Calculations on hexagonal PrCuSi (space group P6<sub>3</sub>/mmc, No. 194) with r²SCAN yield a 5d-projected electron count per Pr site in the occupied bands of 2.1, an occupied Pr 5d band centre relative to E<sub>F</sub> of -2.37 eV, a 3d-projected electron count per Cu site in the occupied bands of 9.7, an occupied Cu 3d band centre relative to E<sub>F</sub> of -3.35 eV, a 3p-projected electron count per Si site in the occupied bands of 3.3 and an occupied Si 3p band centre relative to E<sub>F</sub> of -2.20 eV.

Calculations on LiBaNb2O6F (space group I-4m2) with r²SCAN yield a 5p-projected electron count per Ba site in the occupied bands of 5.9, a centroid of the occupied Ba 5p PDOS (E<sub>VBM</sub> = 0) of -10.52 eV, a 4d-projected electron count per Nb site in the occupied bands of 2.6, a centroid of the occupied Nb 4d PDOS (E<sub>VBM</sub> = 0) of -3.79 eV, a 2p-projected electron count per O site in the occupied bands of 4.9 and a centroid of the occupied O 2p PDOS (E<sub>VBM</sub> = 0) of -2.46 eV.

Calculations on rhombohedral Li<sub>2</sub>NiSn<sub>3</sub>O<sub>8</sub> (space group R-3m, No. 166) with r2SCAN+U yield a 3d-projected electron count per Ni site in the occupied bands of 8.2, a centroid of the occupied Ni 3d PDOS (E<sub>VBM</sub> = 0) of -2.21 eV, a 5s-projected electron count per Sn site in the occupied bands of 0.7, a centroid of the occupied Sn 5s PDOS (E<sub>VBM</sub> = 0) of -6.54 eV, a 5p-projected electron count per Sn site in the occupied bands of 0.9 and a centroid of the occupied Sn 5p PDOS (E<sub>VBM</sub> = 0) of -4.09 eV.

Calculations on rhombohedral Ti<sub>2</sub>V<sub>3</sub>Co (space group R-3m, No. 166) with r²SCAN yield a 3d-projected electron count per Ti site in the occupied bands of 2.9, an occupied Ti 3d band centre relative to E<sub>F</sub> of -1.31 eV, a 3d-projected electron count per V site in the occupied bands of 4.0, an occupied V 3d band centre relative to E<sub>F</sub> of -1.58 eV, a 3d-projected electron count per Co site in the occupied bands of 7.8 and an occupied Co 3d band centre relative to E<sub>F</sub> of -2.39 eV.

With r²SCAN, we obtain for orthorhombic NaGdGeO<sub>4</sub> (space group Pnma, No. 62) a 4p-projected electron count per Ge site in the occupied bands of 1.0, a centroid of the occupied Ge 4p PDOS (E<sub>VBM</sub> = 0) of -3.29 eV, a 2p-projected electron count per O site in the occupied bands of 5.0 and a centroid of the occupied O 2p PDOS (E<sub>VBM</sub> = 0) of -1.60 eV.

Calculations on orthorhombic Zn<sub>2</sub>SiO<sub>5</sub> (space group Imm2, No. 44) with r²SCAN yield a 3d-projected electron count per Zn site in the occupied bands of 9.9, a centroid of the occupied Zn 3d PDOS (E<sub>VBM</sub> = 0) of -4.87 eV, a 3p-projected electron count per Si site in the occupied bands of 0.9, a centroid of the occupied Si 3p PDOS (E<sub>VBM</sub> = 0) of -5.28 eV, a 2p-projected electron count per O site in the occupied bands of 5.0 and a centroid of the occupied O 2p PDOS (E<sub>VBM</sub> = 0) of -3.85 eV.

With r²SCAN, we obtain for tetragonal V<sub>2</sub>MnCoIr<sub>2</sub>Ga<sub>2</sub> (space group P-4m2, No. 115) a 5d-projected electron count per Ir site in the occupied bands of 8.0, an occupied Ir 5d band centre relative to E<sub>F</sub> of -3.86 eV, a 4s-projected electron count per Ga site in the occupied bands of 1.2, an occupied Ga 4s band centre relative to E<sub>F</sub> of -8.26 eV, a 4p-projected electron count per Ga site in the occupied bands of 2.7 and an occupied Ga 4p band centre relative to E<sub>F</sub> of -4.37 eV.

With r²SCAN, we obtain for Sc3Ni2Ag3 (space group P-62m) a 3d-projected electron count per Sc site in the occupied bands of 1.9, an occupied Sc 3d band centre relative to E<sub>F</sub> of -2.03 eV, a 3d-projected electron count per Ni site in the occupied bands of 8.9, an occupied Ni 3d band centre relative to E<sub>F</sub> of -1.96 eV, a 4d-projected electron count per Ag site in the occupied bands of 9.8 and an occupied Ag 4d band centre relative to E<sub>F</sub> of -5.20 eV.